Computed values

| Formula | Space group | Method | Result | observed |
|---|---|---|---|---|
| La6PtGa2 | P-62m, no. 189 | r²SCAN | states at the Fermi level 0.67 per eV per atom | - |
| CaPtSn3 | I4mm, no. 107 | r²SCAN | volume 26 Å³/atom | - |
| ordered Ag2Te0.5Se2.5 | I4/m, no. 87 | r²SCAN | plasma frequency 3.99 eV; rms Fermi velocity 5.47 ×10⁵ m/s; resistivity times mean free path 17.6 ×10⁻¹⁶ Ω m²; lowest plasma frequency 3.44 eV; highest plasma frequency 4.91 eV; resistivity times mean free path along best axis 12.0 ×10⁻¹⁶ Ω m² | - |
| KGdTe2 | R-3m, no. 166 | HSE06 | calculated least direct gap 1.94 eV; calculated band gap with spin-orbit coupling 1.67 eV | - |
| Mg2IrZn6 | P4_2/mnm, no. 136 | r²SCAN | permittivity at 633 nm (ε1) -16; permittivity at 633 nm (ε2) 23 | - |
| MnNi3 | C2/m, no. 12 | r²SCAN | site moments (Mn) 3.56 μB | MnNi3 (Pm-3m): ordered moment 3.15 μB (for Mn, atomically ordered alloy, approximate value) |
| ZrMo2 | P6_3/mmc, no. 194 | r²SCAN | reflectance (450 nm) 59 %; reflectance (550 nm) 61 %; reflectance (633 nm) 64 %; reflectance (650 nm) 65 % | - |
| Ba2La3Ti3NbO15 | P3c1, no. 158 | r²SCAN | volume 13 Å³/atom | - |
| Na2UZr2Se6 | C2/m | r2SCAN+rVV10 | net moment 0.0 μB/atom | - |
| Sn3AsSCl | P2_1/m, no. 11 | r2SCAN+rVV10 | interband ε2 (3 eV) 14; interband ε2 (5 eV) 8.2 | - |
| ordered MgSe0.2S0.8 | I4/mmm, no. 139 | r²SCAN | electron mass (in the ab plane) 0.36 m_e; electron mass (along c) 0.37 m_e | - |
| BaPdAgSn2 | I-4m2 | r²SCAN | plasma frequency 4.70 eV; rms Fermi velocity 6.74 ×10⁵ m/s; resistivity times mean free path 16.2 ×10⁻¹⁶ Ω m²; lowest plasma frequency 4.46 eV; highest plasma frequency 5.13 eV; resistivity times mean free path along best axis 15.6 ×10⁻¹⁶ Ω m² | - |